DFT results

Formula	Symmetry	System	Theory	Remark	γ_surf [J m-2]
Cs13Ge16LiMg	P2_1/c, No. 14	(100) surface	r²SCAN	perhaps lowered by a distortion	0.2
Br12FeZr6	R-3, No. 148	(12-32) surface	r2SCAN+rVV10	-	0.2
Hf2O2SSe	P2_1, No. 4	(111) surface	r²SCAN	-	0.8
O5Ta2	I-4, No. 82	(100) surface	r²SCAN	-	1.1